According to BEEF-vdW, cubic Li$_2$RuIn [F$\bar{4}$3m, #216] has a density of electronic states g(E) within roughly 0.2 eV on either side of the Fermi level of 0.554 states/eV per atom, an average Fermi velocity of 4.127 10⁵ m/s, a shear modulus (VRH average) of 24.73 GPa, an E$_{VRH}$ of 66.52 GPa, a C$_{11}$ of 83.35 GPa and a C$_{12}$ of 65.63 GPa.